Calculated properties

formula & symmetry & functional & density of electronic states g(E) within roughly 0.4 eV on either side of the Fermi level [states/eV per atom] & spin polarization near EF [%] & VRH shear modulus G [GPa] & Hill-averaged Young's modulus [GPa] & highest phonon frequency at q = 0 for the cell used in the calculation [cm⁻¹] & highest spin magnetic moment among all atomic sites [μ_B] \\
\hline
Fe2NiPt2Si2 & Cm & GGA-PBEsol & 0.774 & -46.15 & 70.44 & 190.1 & 361.3 & 2.345 \\